Calculated properties

With r²SCAN+rVV10, we obtain for a Ru interstitial in 2H-molybdenum ditelluride (P6_3/mmc) a distance from the Ru atom to its nearest neighbour, Mo (charge +1) of 2.59 Å, a distance from the Ru atom to its nearest neighbour, Mo (charge -1) of 2.41 Å and a distance from the Ru atom to its nearest neighbour, Mo (charge -2) of 2.38 Å.